- zinc-blende InAs (F-43m), Zn interstitial defect, charge +2: DFT (PBEsol) (remark: the host's gap nearly or wholly closes in this functional) on-site force constant of Zn (softest direction) 2.8 eV/Å², on-site force constant of Zn (intermediate direction) 3.3 eV/Å², on-site force constant of Zn (stiffest direction) 3.3 eV/Å²